formula  symmetry  functional  result
Mg1 Na2 Se4 U1  P2/m  r2SCAN+rVV10  effective density of valence states at 300 K 2.1e+20 per cm³; distance to the next valence band of its spin 0.40 eV; distance to the valence top of the other spin 1.27 eV
Fe1 Ni1 Ru1 Ta1  Pmmm  r2SCAN meta-GGA  states at the Fermi level 0.47 per eV per atom